First-principles data

Within GGA-PBE, W5MoN6 [P-6m2] (ε_biax = +1.5% in the (0001) plane) is found to have an a-axis lattice constant of 2.913 Å, a c-axis lattice parameter of 17.24 Å, a calculated density of 14.40 g/cm3, a mean nearest-neighbour distance of 2.199 Å, a smallest first-neighbour distance of molybdenum of 2.251 Å and a longest Mo bond length in the first coordination shell of 2.251 Å.